According to PBE0-D3(BJ)//ωB97X-D3(BJ), gas-phase dissociative attachment (e + La(NH2)3 → NH2⁻ + La(NH2)2) (remark: not checked against measurements) has a thermochemical threshold energy at 0 K of 3.35 eV. At the PBE0-D3(BJ)//ωB97X-D3(BJ) level, the gas-phase dissociative electron attachment e⁻ + CF2ClI → CFClI + F⁻ (remark: not checked against measurements) shows a thermochemical threshold energy at 0 K of 1.43 eV. At the B2GP-PLYP-D3(BJ)//ωB97X-D3(BJ) level, electron-impact ion-pair formation from gas-phase ScOBr giving ScBr⁺ and O⁻ (remark: not checked against measurements) shows a thermochemical threshold energy at 0 K of 12.34 eV. According to CCSD(T)//ωB97X-D3(BJ), the gas-phase ion-pair formation e⁻ + AlMe2(iPr) → AlMe2⁺ + iPr⁻ + e⁻ (remark: not checked against measurements) has a thermochemical threshold energy at 0 K of 9.50 eV.